Calculated properties

## silicon nitride (P6_3/m), β-Si3N4-type lattice, compressed along [10-10], other strains unconstrained
DFT-r2SCAN results
Si-N bond length (most elongated or least shortened bond) under a compressive strain of 10%: 1.746 angstrom
Si-N bond length (most elongated or least shortened bond) under a compressive strain of 12%: 1.752 angstrom
Si-N bond length (most elongated or least shortened bond) under a compressive strain of 13%: 1.758 angstrom
Si-N bond length (most elongated or least shortened bond) under a compressive strain of 14%: 1.777 angstrom